Calculated properties

Compound  Case  Functional  Remark  Ionization potential (IP) [eV]
WSSe  sheet  PBEsol  doubtful  5.81